DFT results

rev-vdW-DF2//r²SCAN+rVV10 gives the ligand transfer F* + AlCl(CH3)2 → CH3* + AlFCl(CH3), which hands CH3 to the added Zr atom (originally bonded to 6 F) on β-ZrF4(100) with one additional formula unit of ZrF4 (periodic surface cell, 1.54 nm² in area) (remark: not checked against measurements; a surface atom is also pulled from its site; the product has a lower form) an energy of reaction between the separated reactants and the separated products of 1.13 eV and a reaction energy of the product desorption step of 2.28 eV.